Computed values

Compound  Symmetry  System  Method  Remark  Result
PtAg₂  P-3m1  (10-11) facet, slab thickness = 4.6 Å  HISS  -  electronic density of states near the Fermi level (within about 0.2 eV) 0.337 states/eV per atom
TiNi₃Al₄  I4/mmm  -  HSEsol  -  electronic density of states near the Fermi level (within about 0.2 eV) 0.325 states/eV per atom; spin polarisation near the Fermi level -27.56 %; maximum atom-resolved spin moment 0.975 Bohr magnetons
SrZn₂Al₅  Immm  -  vdW-DF  -  electronic density of states near the Fermi level (within about 0.2 eV) 0.256 states/eV per atom
CaRuCuSi₂  -  (100)-oriented slab, ~8 Å thick, outermost Ca replaced by Mg  PBEsol  -  electronic density of states near the Fermi level (within about 0.2 eV) 0.637 states/eV per atom
FeIr₂Ni  I-4m2  (100) facet, slab thickness = 5.5 Å  HSE06  -  electronic density of states near the Fermi level (within about 0.2 eV) 0.401 states/eV per atom; spin polarisation near the Fermi level -22.40 %; maximum atom-resolved spin moment 3.556 Bohr magnetons
PdZrSb₂  -  (100)-oriented slab, around 8 Å in thickness, indices relative to the ordered structure's axes, outermost Sb exchanged for As  LDA  doubtful  electronic density of states near the Fermi level (within about 0.2 eV) 0.714 states/eV per atom
Y₂PdGe  P2₁/m  (001) facet, slab thickness = 14.5 Å  HSEsol  -  electronic density of states near the Fermi level (within about 0.2 eV) 0.210 states/eV per atom
MgYSc  P4/nmm  (100) facet, slab thickness = 6.7 Å  v2-sregTM  -  electronic density of states near the Fermi level (within about 0.2 eV) 1.612 states/eV per atom
WCr  P4/nmm  (001) facet, slab thickness = 12.0 Å  r²SCAN  -  electronic density of states near the Fermi level (within about 0.2 eV) 0.973 states/eV per atom
Ti₃Pd₃Ge₂Si  -  (10-10)-oriented slab, ca. 11 Å thick, in the ordered crystal's own setting  PBEsol  -  electronic density of states near the Fermi level (within about 0.2 eV) 0.929 states/eV per atom
BaPdAs  P-6m2  (11-20) facet, slab thickness = 8.6 Å  r²SCAN+SOC  -  electronic density of states near the Fermi level (within about 0.2 eV) 0.708 states/eV per atom
TiAl₈  I4/mmm  (110) facet, slab thickness = 12.2 Å  PBEsol  -  electronic density of states near the Fermi level (within about 0.2 eV) 0.570 states/eV per atom